DFT results

Task: estimate the r2SCAN+rVV10 result for TiAg2BaF8 [P2/m, monoclinic] ((100) plane strained biaxially by +1.5%).
Answer: volume per atom 15.5 Å3/atom

Q: What does GGA-PBEsol give for In2HgCu2Se4S [Cm, monoclinic]?
A: The polycrystalline transverse sound velocity is 1.842 km/s and the Debye temperature (elastic) is 213.0 K.